{"formula": "Ga_Hf near the a-HfO2/a-In3GaZn2O8 interface", "case": "1.9 Å into the amorphous HfO2 from interface 1, at a site bonded to 8 O, Fermi level at the VBM of amorphous In3GaZn2O8, against α-Ga and hcp Hf", "xc": "HSE06", "remark": "one site in one model; a hybrid's energy for a metal is a doubtful reference; not checked against measurements", "E^f (q = 0) [eV]": 7.31, "E^f (q = -1) [eV]": 8.16}
{"formula": "Y2O3 in non-crystalline form", "case": "reaction Y-O + NH3 → Y-NH2 + H-O of one molecule with one Y-O bond, one typical site with d(Y–O) = 2.44 Å, CN(attacked Y) = 6 O, CN(leaving O) = 4 Y, ∠Y–O–Y = 100°, 106° and 142° to this bond", "xc": "transition-state theory on r2SCAN+rVV10", "remark": "not checked against measurements; a learned potential made the glass; other bonds change too; includes the molecule's move from another atom, where it may react more easily; the attacked bond doesn't fully break; no tunnelling or back reaction", "log10(A/s⁻¹) at 25 °C (ZPE term included in A)": 14.7, "log10(A/s⁻¹) at 400 °C (ZPE term included in A)": 13.9, "log10(A/s⁻¹) at 900 °C (ZPE term included in A)": 13.7}
{"formula": "AlN(10-10) slab with a single H adsorbed on every top-layer N and a single NH2 on every top-layer Al", "case": "band of the rock of CH3 bonded to C (mixed with the rock of CH2 bonded to C and N; the lower in wavenumber of 2 such; 2 modes per cell) at the reacting site after the step N-H* + Hf(NEtMe)4 → N-Hf(NEtMe)3* + HNEtMe, supercell cross-section 0.9 nm²", "xc": "rev-vdW-DF2", "remark": "the product may have lower forms", "mean harmonic wavenumber weighted by IR intensity [1/cm]": 767}
{"formula": "hexagonal Ti5Si3", "sg": "No. 193", "case": "interstitial Cr diffusion", "xc": "RPBE on r2SCAN geometries", "magnetic moment of Cr in the lowest-energy state [μ_B]": 1.62}
{"formula": "α-cristobalite SiO2(101) with a single-silanol density of 4.9 nm⁻²", "case": "gain peak (mostly the symmetric C-H stretch of CH3 bonded to C) in the infrared difference spectrum (after less before, reacting groups only, field normal to the surface, 20 cm-1 line width) of the step O-SiMe3* + AlMe2(OiPr) → O-AlMe(OiPr)* + SiMe4 (earlier: SiMe3(NMe2) binds at O-H and loses NMe2 as HNMe2), supercell cross-section 1.6 nm²", "xc": "r2SCAN+rVV10", "remark": "not checked against measurements; the product may have lower forms", "IR intensity gain per cell, expressed as a single line of equal peak height [km/mol]": 7.2}
{"formula": "Be-for-Ru substitution in amorphous Ru80P20", "case": "site average", "xc": "RPBE on r2SCAN geometries", "remark": "the same calculation in r2SCAN missed its lab check; a learned potential made the glass; some hops end in hardly any well; sites were chosen for an easy hop of the host's atom", "activation energy of the vacancy hop relative to that of Ru itself (difference in barriers minus vacancy binding) [eV]": -0.51}
{"formula": "Si(110) with a single fluorine atom chemisorbed on each first-layer silicon atom", "case": "etch step (*Si)(*SiF)2SiF + H2O(g) → (*Si)(*SiF)2Si(OH) + HF(g) (H2O replacing F), supercell cross-section 1.25 nm²", "xc": "transition-state theory on r2SCAN+rVV10", "remark": "this method missed its lab check on barriers", "log10 of the elementary-step rate per free surface site in s⁻¹ from the gas at p = 1 Torr and T = 25 °C": -11.0, "log10 of the elementary-step rate per free surface site in s⁻¹ from the gas at p = 1 Torr and T = 250 °C": -5.6, "log10 of the elementary-step rate per free surface site in s⁻¹ from the gas at p = 1 Torr and T = 600 °C": -2.6, "log base 10 of the per-second reaction rate constant of the adsorbed species at 25 °C": -7.6, "log base 10 of the per-second reaction rate constant of the adsorbed species at 250 °C": 0.4, "log base 10 of the per-second reaction rate constant of the adsorbed species at 600 °C": 4.6}
{"formula": "amorphous In-Ga-Zn oxide (In:Ga:Zn = 10:1:1)", "case": "O atom (bonded to 4 In; 2.81 Å from the defect) at an O vacancy holding one H (charge +1; as H on metal; the missing O was bonded to 2 In and 1 Ga; nearest metals In at 1.8 Å, In at 2.2 Å, Ga at 2.8 Å, In at 3.2 Å and In at 3.6 Å)", "xc": "r²SCAN", "remark": "such values missed their lab check; a learned potential made the glass", "¹⁷O quadrupolar coupling constant C_Q [MHz]": 2.92, "quadrupole asymmetry parameter η": 0.41}
{"formula": "Zr at the coherently matched interface of an h-BN bilayer with Cu(111)", "case": "solute occupying the most open Cu site, one per 0.66 nm², surface cells matched 1:1, rotated by 0°, BN strained 0.7% and 0.7%", "xc": "r2SCAN+rVV10", "remark": "not checked against measurements; an idealized interface, with no sites tried inside the BN", "solute segregation energy, referenced to a substitutional site in bulk Cu (negative values favour segregation) [eV]": -0.59}
{"formula": "hexagonal La2O3(0001), clean at the outset, after O→Br exchange of 1.7 O per nm² with 2 Br per O removed", "case": "reaction O(surface) + Br2(g) → 2 Br(surface) + 1/2 O2(g), 1.20 nm^2 surface supercell", "xc": "rev-vdW-DF2//r2SCAN+rVV10", "remark": "not checked against measurements", "avg. reaction energy, zero to current coverage [eV]": -0.91}
{"formula": "4H-SiC", "case": "N_C–C_Si center, global-minimum configuration found for each charge state", "xc": "DD-r2SCAN", "remark": "not checked against measurements", "relaxation volume ΔV_rel of the +1 charge state, Fermi energy at the valence band edge [Å3]": -8.6, "ΔV_rel (q = +1, EF = EC) [Å3]": -8.2, "biaxial strain coefficient of the formation energy ((001) plane, tensile strain positive) in charge state +1, Fermi energy at the valence-band maximum [meV/%]": 124, "minimum ∂E_form/∂ε over orientations, uniaxial tension along [100] with lateral relaxation, charge state +1, Fermi level at Ev [meV/%]": -3, "max ∂E_form/∂ε for [100] uniaxial stress, tension positive, maximum taken over orientations, charge state q = +1, εF = VBM [meV/%]": 154}
{"formula": "pristine Ru(0001)", "case": "surface Ru atom (bonded to H and 9 Ru; level with the adsorbate-free surface's top heavy atom) beside intact adsorbed SiH2(NHtBu)2, surface coverage 0.63 nm⁻²", "xc": "r2SCAN+rVV10", "remark": "at best metastable, as a reacted form is lower", "Ru–H bond length [angstrom]": 2.03, "smallest bonded Ru–Ru distance [angstrom]": 2.60, "upper end of the Ru–Ru bond-length range [angstrom]": 2.73}
{"formula": "interstitial H in amorphous In-Ga-Zn oxide (In:Ga:Zn = 1:1:4)", "case": "156-atom sample no. 3, Fermi level at the conduction band minimum, against ½H2", "xc": "HSE06", "remark": "a learned potential made the glass; not checked against measurements", "energy of formation at the most favourable site as a hydroxyl group with two neighbouring trapped electrons (charge -1) [eV]": 0.44}
{"formula": "V atom occupying an Ta site in amorphous Cu50Ta50", "case": "site average", "xc": "PBEsol on r2SCAN geometries", "remark": "the same calculation in r2SCAN missed its lab check; a learned potential made the glass; only 2 sites gave a value; sites were chosen for an easy hop of the host's atom", "activation energy of the vacancy hop relative to that of Ta itself (difference in barriers minus vacancy binding) [eV]": 0.42}
{"formula": "adsorption of GeH4 on fluorinated anatase TiO2(101) bearing 5.2 terminal and 5.2 bridging F per nm²", "case": "not dissociated, surface concentration 0.86E14 cm-2", "xc": "r2SCAN+rVV10", "net charge of the adsorbed species by Bader partitioning [e]": 0.03, "vacuum level shift ΔE_vac due to adsorption [eV]": -0.04}
{"formula": "cleavage of the Si–O bond in the Ga silicate model cluster SiF3-OGa(OH)2(H2O) by aqueous HF in the presence of H3O⁺", "case": "1 M pre-complexed etchant, +3 explicit H2O, associative route", "xc": "PBE0-D3(BJ)/SMD//B3LYP-D4", "remark": "this method missed its lab check; the change with temperature is unreliable; the metal has fewer neighbors than in many solids, so may react far more easily than its film; the metal may hold too few waters; forms with a further bridge, which can be much lower, were left out", "log10 k (Eyring, per bond, k in s⁻¹, 80 °C, 1 M preassociated etchant)": 6.9}
{"formula": "pristine (-111) facet of m-HfO2", "case": "Ta atom (in C8H24N4Ta; bonded to 4 N, and to 2 O of the surface) of the adsorbed product of the step Ta(NMe2)5 → Ta(NMe2)4* + NMe2*, surface coverage 0.76 nm⁻²", "xc": "r2SCAN ΔSCF on r2SCAN+rVV10 geometries", "remark": "not checked against measurements; the product may have lower forms; less sure for a transition metal in a compound", "initial-state part of the Ta 4f7/2 shift (relative to Ta bonded to 5 N in gaseous Ta(NMe2)5) [eV]": 2.31}
{"formula": "InGaZnO4 quenched into the amorphous state at 270 K ps⁻¹", "case": "In atom (bonded to 5 O; to 6 O without the defect; 3.60 Å from the defect) at interstitial H (charge +1; as a hydroxyl; nearest metals Ga at 2.4 Å, Zn at 2.5 Å, Ga at 3.2 Å, Ga at 3.3 Å and In at 3.4 Å)", "xc": "r²SCAN", "remark": "not checked against measurements; a learned potential made the glass; without the cell's charged background, about 0.2 eV higher per unit of positive charge; with the core hole its sign may differ", "initial-state ΔBE(In 1s) vs. the In mean in the defect-free film [eV]": 0.81, "In 1s binding energy shift in the initial-state approximation, relative to the same atom without the defect [eV]": 0.31}
{"formula": "layered hexagonal (held flat) AlN with Ga on 4.17% of the cation sites and La on 4.17% of the cation sites", "case": "stress-free, one quasi-random Al44Ga2La2N48 cell", "xc": "r2SCAN+rVV10", "Al effective coordination number": 4.4, "average length of bonds to Al [angstrom]": 1.947, "Ga effective coordination number": 4.5, "average length of bonds to Ga [angstrom]": 2.014, "La effective coordination number": 4.9, "average length of bonds to La [angstrom]": 2.289}
{"formula": "polar orthorhombic (Pca21) HfO2 with Sr on 6.25% of the cation sites and Ta on 12.5% of the cation sites", "case": "0 GPa, Hf26Ta4Sr2O64 quasirandom supercell, single configuration, single domain, 1-axis on the long axis, 3-axis on the polarization vector as defined from cubic fluorite", "xc": "GGA-PBEsol", "remark": "not checked against measurements", "elastic stiffness constant C44 [GPa]": 81, "elastic stiffness constant C55 [GPa]": 76, "elastic stiffness constant C66 [GPa]": 113}
{"formula": "monoclinic ZrO2", "case": "point defect Sr_Zr, μ_tot(q = +2) = 2 μB, μ_tot(q = +1) = 1 μB, q = +1 in a metastable atomic configuration", "xc": "r²SCAN", "remark": "the same atoms are lower as another defect; one charge would lose its carrier to a band; the host itself traps this carrier about as well; this method missed its lab check", "(2+/1+) CTL above the VBM [eV]": -0.19, "(2+/1+) CTL below the CBM [eV]": 4.34}
{"formula": "rhombohedral perovskite LaAlO3", "case": "point defect H_i, net spin moment: 1 μB for charge 0, 0 μB for charge -1", "xc": "HSE06", "remark": "one charge is never the lowest (negative U); one vibration describes it poorly; from an extrapolated curve; such barriers missed their lab check, and real ones can be far lower", "electron capture barrier Eb (classical, CCD, initial charge state q = 0) [eV]": 0.00}
{"formula": "transition state of the gas-phase ligand exchange Ru(CH2CHCH2)2(cod) + AlCl3 → Ru(CH2CHCH2)(cod)Cl + Al(CH2CHCH2)Cl2", "case": "singlet path, step 1 of 2; cod: 1,5-cyclooctadiene", "xc": "ωB97X-D3(BJ)", "abs(ν_imag) [1/cm]": 86, "overall charge on the first reactant's atoms by Hirshfeld (stockholder) partitioning [e]": 0.42}
{"formula": "ScBr3 + SiHCl3 → Sc(SiCl3)Br2 + HBr (silylation, gas phase)", "xc": "collision-limit rate theory on ωB97M-V//ωB97X-D3(BJ)", "remark": "not checked against measurements; no saddle was found, and the real rate may be far lower; an atom bridges the metal and another atom in the product", "log10 of an upper limit on the rate constant (cm³ molecule⁻¹ s⁻¹) at 100 °C in the high-pressure limit": -30.4, "log10 of an upper limit on the rate constant (cm³ molecule⁻¹ s⁻¹) at 200 °C in the high-pressure limit": -26.1, "log10 of an upper limit on the rate constant (cm³ molecule⁻¹ s⁻¹) at 300 °C in the high-pressure limit": -23.2, "log10 of an upper limit on the rate constant (cm³ molecule⁻¹ s⁻¹) at 400 °C in the high-pressure limit": -21.3}